Within PBEsol, TiNi3-type ThPd3 (space group P63/mmc) is found to have a density of states within about 0.4 eV of the Fermi level of 0.228 states/eV per atom. Within PW91, a (0001) slab of intermetallic W4Cr (space group R-3m) (9.0-Å-thick slab) is found to have a density of states within about 0.2 eV of the Fermi level of 0.945 states/eV per atom. A neutral Ga vacancy in Ga2Al2SnO8 (space group C2/m) (39-atom cell) was studied in LDA, where its calculated widest gap near the Fermi level equals 2.769 eV and its calculated gap between filled and empty levels equals 0.044 eV. Na2LiBi3S6 (sodium lithium bismuth sulfide) (space group C2/m) was studied in optB88-vdW (remark: doubtful), where its hole mass (harmonic mean over directions) equals 0.869 m_e.